{"formula": "(101) surface of α-cristobalite SiO2 with a single-silanol density of 4.9 nm⁻²", "case": "etch step (*CH2)Si(CH3)3 + HF(g) → *CH3 + SiF(CH3)3(g) (HF breaking the last Si-C back bond), 1.63 nm² cell", "xc": "r2SCAN+rVV10", "remark": "charges from the smooth valence density", "transition-state Bader charge q of the reacting carbon atom [e]": -0.85, "transition-state Bader charge q of the reacting silicon atom [e]": 2.72, "transition-state Bader charge q of the reacting fluorine atom [e]": -0.81, "transition-state Bader charge q of the reacting hydrogen atom [e]": 0.04}
{"formula": "unpassivated Ta(110) surface", "case": "reaction Me* → CH2* + H* (ligand's decomposition on a metal; following CH4 → Me* + H), 1.23 nm² cell", "xc": "r2SCAN+rVV10", "transition-state Bader charge of the reacting C atom [e]": -0.82, "transition-state Bader charge of the reacting H atom [e]": -0.25}